When the (11-21) surface of CaMnTeO6 (space group P312) (ending in half a plane of O over half a plane of CaO2, half a plane of O and MnTe, from the bulk band edges) is calculated with hybrid DFT (HSE06), the valence band maximum below the vacuum level is 8.71 eV.

When a dilute Cu solute in Y5Pd2In4 (space group Pbam) is calculated with DFT (r2SCAN) (remark: it replaces Pd), the ΔH_soln (at solute saturation) is 0.20 eV and the volume change is -1.6 Å³ per solute atom.

We ran hybrid DFT (HSE06) on a Ca(i) center in layered perovskite Ca3Ti2O7 (remark: further charges may be stable) and found that its double donor level (2+/+) above Ev is 4.05 eV and its double donor level (2+/+) below Ec is 0.01 eV.

We ran r2SCAN with HSE06 band edges on O on N's site in Zr2ON2 (space group P1) (site 1a at 0.49 0.8 0.52) and found that its donor level (+/0) above Ev is 2.64 eV and its donor level (+/0) below Ec is 0.01 eV.